DFT results

Ni₃Sb in P6₃/mmc, no. 194, under 10 GPa by r²SCAN → relative change in volume ΔV/V_0 -4.673 %
Sc₃Pd₂Cu in P-3m1, no. 164, with the lattice vectors of Sc₃Au₂Cu by HSE06 → mean density of states in a window of roughly ±0.4 eV centred on E_F 0.561 states/eV per atom
Pt₆Cu₈SnPb in P-1, no. 2, biaxially strained by -1.5% in the (001) plane, cell otherwise fixed by r²SCAN → nearest-neighbor distance averaged over all atoms 2.604 angstrom, shortest center-to-vertex distance in the Pt coordination polyhedron 2.553 angstrom, longest Pt bond length in the first coordination shell 2.815 angstrom
Mg₅Hf₃ in I4/mmm, no. 139 by PBEsol → mean density of states in a window of roughly ±0.2 eV centred on E_F 0.944 states/eV per atom
C7H7IO4 in P-1 by LDA (remark: doubtful: it includes the strain energy of another functional's geometry) → formation enthalpy -0.60 eV/atom
MgSnSe₂ in P-6m2, no. 187 by LDA → formation enthalpy -0.67 eV/atom
RbCuAlF₆ in P312, no. 149 by MS-B86bl → mean atomic volume 16.6 Å^3/atom
Nb₄Al₃ in I4/mmm, no. 139, -1.5% (001) biaxial strain by PBEsol → mean density of states in a window of roughly ±0.2 eV centred on E_F 0.950 states/eV per atom, E(ε) − E(0) 6.687 meV atom⁻¹, average in-plane stress (tensile positive) -3.926 GPa
Nb₂ZrSeTe₅ in P3m1, no. 156 by optB88-vdW → mean density of states in a window of roughly ±0.2 eV centred on E_F 0.672 states/eV per atom
Be₂Cd₃SSe₄ in I-4m2, no. 119, +3% (001) biaxial strain by r²SCAN → calculated E_g (direct) 1.588 eV
Ti₂TaAl₃ in Cmmm, no. 65, -2.4% [100] uniaxial strain by r²SCAN → R at 589 nm 50.20 %, refractive index at a wavelength of 589 nm 2.950, k at 589 nm 2.844, refractive index at a wavelength of 193 nm 2.164, k at 193 nm 2.459
LiCo₂Si in Fm-3m, no. 225 by PBEsol+DMFT → maximum dynamically screened moment of a d shell in the paramagnetic state 0.104 μ_B, instantaneous d-shell moment (maximum over sites) 1.332 μ_B, quasiparticle mass renormalisation 1.375
ordered Sn₀.₅Ge₀.₅O₂ in Cmmm, no. 65 by rigid-ion Morse (force field) → mean atomic volume 10.6 Å^3/atom
Cu₃S₂Se in R3m, no. 160 by PBEsol → mean atomic volume 17.7 Å^3/atom
A15 V₃Pd in Pm-3n, no. 223, applied [001]–[110] shear of +2.25% by r²SCAN → nearest-neighbor distance averaged over all atoms 2.458 angstrom, shortest center-to-vertex distance in the V coordination polyhedron 2.391 angstrom, longest V bond length in the first coordination shell 2.968 angstrom
Pb₃CdSe₄ in I4/mmm, no. 139 by r²SCAN → mean atomic volume 28.0 Å^3/atom
Ba3ScAlO6 in Cmcm by HSE06 → calculated electronic band gap 3.18 eV
ordered Ba₀.₅Sr₀.₅HfO₃ in P4/mmm, no. 123 by r²SCAN+rVV10 → m_e* 0.48 m_0
Pb₇SiC₄ in P3m1, no. 156 by r²SCAN+rVV10 → mean density of states in a window of roughly ±0.4 eV centred on E_F 0.290 states/eV per atom
cubic BaNbO₃, under 6 GPa by HSE06 → calculated electronic band gap 0.00 eV
FePt₂Ni in P4/mmm, no. 123, applied [110]–[001] shear of +4.5% by r²SCAN → nearest-neighbor distance averaged over all atoms 2.609 angstrom, shortest center-to-vertex distance in the Ni coordination polyhedron 2.609 angstrom, longest Ni bond length in the first coordination shell 2.726 angstrom
VSSe in Cm, no. 8, with the lattice vectors of MoSSe by r²SCAN+D3(BJ) (remark: doubtful: the gap is so narrow that the bands may be crossed or inverted) → calculated electronic band gap 0.12 eV
RbMnSe₂ in I-4m2, no. 119 by HSE06 (remark: doubtful: it includes the strain energy of another functional's geometry) → formation enthalpy -0.85 eV/atom
Ag2AlBiO4 in P2/m by PBEsol → mean atomic volume 14.1 Å^3/atom
Na₂La₂BiCl₅ in I4/mmm, no. 139 by PBE0 → calculated E_g (direct) 1.110 eV
WCo7 in Fm-3m, -1% biaxial strain in the (001) plane by PBEsol → mean atomic volume 10.8 Å^3/atom
MgCd3S4 in R3m by HSE06 → density 4.099 g/cm3, nearest-neighbor distance averaged over all atoms 2.510 angstrom, lattice parameter a 4.124 angstrom, unit cell dimension c 40.40 angstrom, avg. NN distance at the S site (4 neighbors) 2.526 angstrom
ordered Ge₀.₂₅Sn₀.₇₅S₁.₇₅Te₀.₂₅ in P3m1, no. 156 by SOGGA (remark: doubtful: it includes the strain energy of another functional's geometry) → formation enthalpy -0.32 eV/atom
GaAl5As6 in Pmm2, at 0.5 GPa by PBEsol → minimum optical phonon frequency ω_min at the Γ point (imaginary modes negative) 60.57 cm⁻¹, mean electronic dielectric constant ε_∞ 10.13, long-wavelength index of refraction (isotropic average) 3.183
Mn₅Fe₂Ni₇ in P4/mmm, no. 123 by PBEsol (remark: doubtful: the cell is unstable against strain in DFT) → elastic stiffness constant C11 182.7 GPa, elastic stiffness constant C12 212.3 GPa, elastic stiffness constant C13 148.8 GPa, elastic stiffness constant C33 248.0 GPa, elastic stiffness constant C44 111.5 GPa
Na3FeO4 in I4/mmm by HSE06 (remark: not the ground state) → max. atomic spin moment m_s 3.160 μ_B
PbHf₂ZrO₇ in P2₁/m, no. 11 by PBEsol → m_e* 0.85 m_0